SrCoRuO5 [P21/c] / r2SCAN meta-GGA / net magnetization 0.0 μ_B/atom
InO [I4/mmm] / HSEsol / net magnetization 0.0 μ_B/atom